{"compound": "Ni7AsP2", "space_group": "I4/mmm, no. 139", "method": "DFT-r2SCAN", "enthalpy of formation [eV atom⁻¹]": -0.38}
{"compound": "InCrTeO6", "space_group": "P321, no. 150", "method": "r2SCAN+U+rVV10", "enthalpy of formation [eV atom⁻¹]": -1.80}
{"compound": "Pd5Si (palladium silicide)", "space_group": "C2/m, no. 12", "method": "DFT-r2SCAN", "enthalpy of formation [eV atom⁻¹]": -0.41}
{"compound": "AgZr2(PO4)3", "space_group": "R-3c, no. 167", "method": "r2SCAN+rVV10", "enthalpy of formation [eV atom⁻¹]": -2.77}
{"compound": "Na2SnTeO6", "space_group": "P21/c, no. 14", "method": "DFT-HSE06", "enthalpy of formation [eV atom⁻¹]": -1.47}
{"compound": "Na3UTe4 (sodium uranium telluride)", "space_group": "P2/c, no. 13", "method": "DFT-r2SCAN", "enthalpy of formation [eV atom⁻¹]": -1.07}
{"compound": "Ga4SnSb2Se", "space_group": "I-42m, no. 121", "method": "r2SCAN+rVV10", "enthalpy of formation [eV atom⁻¹]": -0.23}
{"compound": "NaGa(SeO4)2", "space_group": "C2/m, no. 12", "method": "r2SCAN+rVV10", "enthalpy of formation [eV atom⁻¹]": -1.24}
{"compound": "Ti2Sn3O10", "space_group": "Cmm2", "method": "DFT-HSE06", "enthalpy of formation [eV atom⁻¹]": -2.26}
{"compound": "Ba-Zn compound Ba4Zn", "space_group": "I4/mmm, no. 139", "method": "r2SCAN+rVV10", "enthalpy of formation [eV atom⁻¹]": -0.08}
{"compound": "Bi4CdO8", "space_group": "P-1", "method": "DFT-r2SCAN", "enthalpy of formation [eV atom⁻¹]": -1.10}
{"compound": "Ta2Te2Se", "space_group": "C2/m, no. 12", "method": "r2SCAN+rVV10", "enthalpy of formation [eV atom⁻¹]": -0.57}
{"compound": "HgIn4Se3 (mercury indium selenide)", "space_group": "Pmn21, no. 31", "method": "HSEsol", "enthalpy of formation [eV atom⁻¹]": -0.36}
{"compound": "Sm8Pd7TlSb16 (samarium palladium thallium antimonide)", "space_group": "I-4m2, no. 119", "method": "DFT-PBEsol", "enthalpy of formation [eV atom⁻¹]": -0.82}
{"compound": "beta-SrBr2", "method": "DFT-r2SCAN", "enthalpy of formation [eV atom⁻¹]": -2.41, "expt.": "SrBr2 (P4/n): formation enthalpy = -2.473 eV/atom (298 K)"}
{"compound": "Ba5LaIr4O18 (barium lanthanum iridium oxide)", "space_group": "P1, no. 1", "method": "DFT-r2SCAN", "enthalpy of formation [eV atom⁻¹]": -1.97}
{"compound": "CaGeSe2", "space_group": "R-3m", "method": "r2SCAN+rVV10", "enthalpy of formation [eV atom⁻¹]": -1.18}
{"compound": "LuTc2", "space_group": "P63/mmc", "method": "r2SCAN+rVV10", "enthalpy of formation [eV atom⁻¹]": -0.28}
{"compound": "AlRu2O6 (aluminum ruthenium oxide)", "space_group": "P321, no. 150", "method": "DFT-r2SCAN", "enthalpy of formation [eV atom⁻¹]": -1.70}
{"compound": "Fe-Ni compound Fe3Ni", "space_group": "P4/mmm, no. 123", "method": "DFT-r2SCAN", "enthalpy of formation [eV atom⁻¹]": -0.04}
{"compound": "Ta7Ru6B8 (tantalum ruthenium boride)", "space_group": "P6/m, no. 175", "method": "r2SCAN+rVV10", "enthalpy of formation [eV atom⁻¹]": -0.72}
{"compound": "Ca12V7WO32 (calcium vanadium tungsten oxide)", "space_group": "P1, no. 1", "method": "DFT-r2SCAN", "enthalpy of formation [eV atom⁻¹]": -3.04}
{"compound": "matlockite-type CaClF", "method": "DFT-r2SCAN", "enthalpy of formation [eV atom⁻¹]": -3.52}
{"compound": "La18Mn8SiSb36", "space_group": "C2, no. 5", "method": "DFT-r2SCAN", "enthalpy of formation [eV atom⁻¹]": -0.91}